Calculated properties

gaseous Sb(CF3)Cl2, name: dichloro(trifluoromethyl)antimony
functional: G0W0@ωB97X-D3(BJ)//ωB97X-D3(BJ)
remark: not checked against measurements
binding energy of occupied level 2 counted down from the HOMO, degenerate levels counted once: 12.0 eV
binding energy of occupied level 3 counted down from the HOMO, degenerate levels counted once: 12.1 eV
binding energy of occupied level 4 counted down from the HOMO, degenerate levels counted once: 12.3 eV
binding energy of occupied level 5 counted down from the HOMO, degenerate levels counted once: 13.1 eV
binding energy of occupied level 6 counted down from the HOMO, degenerate levels counted once: 13.4 eV
binding energy of occupied level 7 counted down from the HOMO, degenerate levels counted once: 14.1 eV

rutile titanium dioxide, Os atom occupying a Ti lattice site, charge 0, spin 1, about D2h symmetry, nucleus: Ti with 6 O at 1.92 to 1.97 Å, 3.59 Å from the atom with the most spin, mean of 4 alike
functional: r²SCAN on HSE06 geometries
net unpaired spin inside the atomic Voronoi polyhedron: 0.005 electrons

luzonite AlGa3As4 (P-43m, cubic), Be atom occupying a Ga lattice site, an ordered alloy
functional: r2SCAN
Bader charge of the Be atom in charge state -1: 1.58 e

calcium fluoride (Fm-3m, cubic), Ca monovacancy, net spin 0 μB at charge 0 and 1 μB at charge -1
functional: r2SCAN
remark: such energies were too low in their lab check
vertical emission energy for radiative electron capture at charge state 0: 3.44 eV
optical ionization energy (vertical) for hole detrapping from charge 0: 4.59 eV

HfZrO4 (Pc), Al on Zr's site next to Y on Hf's site, polar orthorhombic phase, Hf and Zr in alternate (001) planes, charge 0
functional: r2SCAN
remark: such values missed their lab check
O 1s EB(defective) − EB(pristine) in the initial-state picture for an atom 4.0 Å from the defect centre: -0.15 eV

hydroxylated monoclinic HfO2(001) surface (7.6 bridging OH/nm²), C atom (in C11H24N3Zr; bonded to H and 2 C; one of 4 alike) of reacted ZrCp(NMe2)3 (turned into C11H24N3Zr (with H from the slab, on Hf and O)), coverage 0.95 per nm²
functional: HSE06 ΔSCF on r²SCAN+rVV10 geometries
remark: not checked against measurements; other products may be lower
core-level C 1s binding-energy shift relative to C bonded to H, 2 C and Zr in gaseous ZrCp(NMe2)3: -1.29 eV

reaction NiCp(NO)(g) + HCHO(g) → Ni(s) + 5/2 C2H2(g) + CO(g) + H2(g) + NO(g)
functional: RPBE//rev-vdW-DF2
remark: this method missed its lab check, putting depositions too far uphill
ΔE_rxn (electronic): 6.19 eV
free energy of reaction, ΔGr, at 200 °C and a partial pressure of 1 bar for each gas: 3.16 eV
free energy of reaction, ΔGr, at 300 °C and a partial pressure of 1 bar for each gas: 2.62 eV
free energy of reaction, ΔGr, at 400 °C and a partial pressure of 1 bar for each gas: 2.07 eV

reaction SiH3CH3* → SiH2CH3* + H* on Ni-terminated δ-Ni2Si(100) (axes b < a < c) precovered with 7.6 CH3 per nm², 1.05 nm² cell
functional: harmonic transition-state theory on optB88-vdW//rev-vdW-DF2
remark: the same calculation in rev-vdW-DF2 missed its lab check on clean surfaces' barriers; the surface itself rearranges; the layer rearranges into a higher form than its reference, and a lower one may exist; the search may have missed a lower arrangement of the layer; getting through the layer probably has a higher barrier
log10 of the reverse rate constant in s⁻¹ at 300 °C, per site at unit coverages: 8.7

Ir at the coincidence interface of Cu(111) with bcc Ta(110), one solute atom per 0.78 nm², matched at 14:10 surface cells, rotated by 10.2°, Ta strained by 3.1% and -2.7%
functional: RPBE
remark: the same calculation in r2SCAN missed its lab check; an idealized interface, with no sites tried inside the Ta; the conductor would break within itself first
solute-induced change in the work of separation per solute atom in the Rice-Wang model, solute on the Ta side after fracture (negative = embrittling): -0.25 eV

(101)-oriented alpha-cristobalite SiO2 with 4.9 Q3 Si-OH surface sites per nm², band of the Mg-O stretch of OH2 bonded to Mg (one mode per cell) at the reacting site before the step Mg-O-H* + Hf(NMe2)4 → Mg-O-Hf(NMe2)3* + HNMe2 (earlier: MgCp2 binds at O-H and loses Cp as CpH, then H2O replaces the grafted group's Cp with OH, releasing CpH), 1.6 nm² cell
functional: r²SCAN+rVV10
remark: such values missed their lab check in r2SCAN+rVV10; other bonds also changed, which the equation doesn't show; less sure, as it couples to atoms that were held
harmonic frequency: 444 1/cm
harmonic frequency with H replaced by D: 433 1/cm

β-Ga2O3 (010) surface without adsorbates, N atom (in C4H12N2Si; bonded to 2 C and Si, and to Ga of the surface) of reacted SiH(NMe2)3 (split into C4H12N2Si (on Ga and O), H (on Ga) and C2H6N (on Ga)), coverage 0.73 per nm²
functional: r²SCAN ΔSCF on r²SCAN+rVV10 geometries
remark: not checked against measurements; the surface is metastable, as it has a lower form; other products may be lower
ΔBE(N 1s) vs. N bonded to 2 C and Si in SiH(NMe2)3(g): 1.85 eV
initial-state contribution to the N 1s core-level shift relative to N bonded to 2 C and Si in gas-phase SiH(NMe2)3: 3.24 eV
final-state (screening) part of the N 1s shift relative to N bonded to 2 C and Si in gaseous SiH(NMe2)3: -1.39 eV

a-InGaZnO4 at a low density of 4.75 g/cm³, O atom (neighbours Zn at 2.00 Å (which has 4 O), Zn at 2.05 Å (4 O), In at 2.11 Å (6 O), In at 2.15 Å (5 O)), defect-free, quenched sample 6, 1 eV broadening, energy scale calibrated to ZnO's measured peak
functional: r²SCAN with half a core hole
remark: not checked against measurements; a learned potential made the glass
O K-edge absorption cross section at the 1st of 3 peaks: 1.13 Mb
oxygen K-edge photoabsorption cross section at peak 2 of 3: 0.91 Mb
O K-edge XANES intensity at the top of peak 3 of 3 (as a cross section): 0.87 Mb

amorphous HfO2/amorphous In3GaZn2O8 heterostructure, added F atom (bonded to 2 In at 2.13 to 2.32 Å and 1 Ga at 2.17 Å; 2.8 Å into the amorphous In3GaZn2O8 from the interface) at an O vacancy with added F (charge +1; 2.8 Å into the amorphous In3GaZn2O8 from the interface) in a stack
functional: PBEsol ΔSCF on HSE06 geometries
remark: atoms' shifts narrowly missed their lab check; one small model of the interface
XPS binding energy of F 1s from the valence-band edge of amorphous In3GaZn2O8, with single-line calibration to experiment: 683.93 eV

atomic P adsorbed on Si-terminated Mo5Si3(110)
functional: RPBE//rev-vdW-DF2
remark: the same calculation in rev-vdW-DF2 missed its lab check
formation energy referenced to gas-phase PH3 and H2: -0.95 eV

iron (Im-3m, cubic), one chlorine atom captured by a single vacancy, ferromagnetic
functional: RPBE
remark: not checked against measurements; the small cell strains the interstitial, raising its energy
log₁₀ cv for 50% Cl trapping at 100 °C (cv in vacancies per host atom): -57.8
log₁₀ cv for 50% Cl trapping at 400 °C (cv in vacancies per host atom): -32.8
log₁₀ cv for 50% Cl trapping at 800 °C (cv in vacancies per host atom): -21.2

amorphous Al2O3 sandwiched between TiN(001) electrodes with 5.2 additional O atoms/nm², O atom (bonded to 4 Al at 1.84 to 2.18 Å; 2.9 Å from the defect's centre; 5.0 Å into the amorphous Al2O3 from the electrode's outer plane) at an O vacancy (2.1 Å into the amorphous Al2O3 from the electrode's outer plane) in a stack
functional: PBEsol ΔSCF on r²SCAN geometries
remark: atoms' shifts narrowly missed their lab check; one small model of the interface; the stack has a lower, rebuilt form
defect-induced shift in the O 1s binding energy of the same atom: 1.02 eV
initial-state contribution to the O 1s core-level shift relative to the same atom without the defect: 1.30 eV
final-state relaxation contribution to the O 1s BE shift vs. the same atom with no defect: -0.28 eV